First-principles data

Within r²SCAN+U, SrV$_3$O$_7$ (space group Pnma) is found to have a formation energy of -2.72 eV per atom. A random alloy of Co21GaTiB6 (space group Fm-3m) was studied in r2SCAN, where its formation energy equals -0.17 eV per atom. A random alloy of Sn0.743Ba0.257Te (space group Fm-3m) was studied in r²SCAN+rVV10, where its formation energy equals -0.70 eV per atom. Within r2SCAN, a random substitutional alloy of Ba$_x$Ca$_{1-x}$WO$_4$ (x = 0.35) (space group C2/c) is found to have a formation energy of -2.85 eV per atom. Within r²SCAN+rVV10, a random substitutional alloy of Bi$_4$Te$_{0.75}$Se$_{2.25}$ (space group R-3m) is found to have a formation energy of -0.28 eV per atom. Within r2SCAN, ordered In$_{0.125}$Al$_{0.875}$N (space group Cm) is found to have a formation energy of -1.39 eV per atom. Within r2SCAN, LiCuCO$_3$ (space group P2$_1$/c) is found to have a formation energy of -1.46 eV per atom. Within r2SCAN, a random substitutional alloy of (Cr$_x$Nb$_{1-x}$)$_2$GaC (x = 0.25) (space group P6$_3$/mmc) is found to have a formation energy of -0.44 eV per atom.